First-principles data

Crystal; Case; Functional; Remark; a-axis Born effective charge averaged over the Si atoms [e]; Average Si Born charge Z* parallel to b [e]; Average c-axis Born charge of silicon [e]; a-axis Born effective charge averaged over the O atoms [e]; Average O Born charge Z* parallel to b [e]; Average c-axis Born charge of oxygen [e]
perovskite BaZrO3 with 1 Si for Zr in 8 formula units; stress-free, space group Cm, pseudocubic axes a ≤ b ≤ c; PBEsol on r2SCAN+rVV10 geometries; "not checked against measurements; its symmetry isn't settled"; 4.70; 4.70; 4.70; -2.87; -2.87; -2.87